{"formula": "cubic zirconium platinum boride Zr2Pt6B", "sg": "Fm-3m, No. 225", "case": "lattice parameters set to V2Pt6B values", "xc": "SCAN", "electronic density of states near the Fermi level (within about 0.2 eV) [states/eV per atom]": 1.003}
{"formula": "monoclinic V-Pd compound V5Pd", "sg": "C2/m, No. 12", "xc": "DFT (PBEsol)", "mean atomic volume [Å^3/atom]": 13.2}
{"formula": "Cd4SSe2Te", "sg": "P2/m", "xc": "r2SCAN meta-GGA", "formation enthalpy [eV/atom]": -0.57}
{"formula": "AlNb2C MAX phase", "case": "ε = +3.6% along [11-20], all other strain components zero", "xc": "DFT (PBEsol)", "electronic density of states near the Fermi level (within about 0.2 eV) [states/eV per atom]": 0.418, "strain energy [meV per atom]": 17.42, "σ (uniaxial, tension positive) [GPa]": 10.66}
{"formula": "tetragonal hafnium titanium silicide HfTiSi", "sg": "P4/nmm, No. 129", "xc": "DFT (PBEsol)", "bulk elastic modulus [GPa]": 126}
{"formula": "trigonal Cr2S3Se", "sg": "P3m1, No. 156", "case": "+0.5% (0001) biaxial strain", "xc": "r2SCAN+D3(BJ)", "ε_⊥ (normal to the (0001) plane) [%]": -0.379}
{"formula": "orthorhombic barium tin hafnium oxide BaSnHf2O6", "sg": "Pmm2, No. 25", "xc": "GW (G₀W₀@PBE)", "calculated direct gap E_g,dir [eV]": 4.688}
{"formula": "YCuF6", "sg": "R-3m", "xc": "r2SCAN meta-GGA", "remark": "doubtful", "hole effective mass (harmonic mean over directions) [m_0]": 1.459}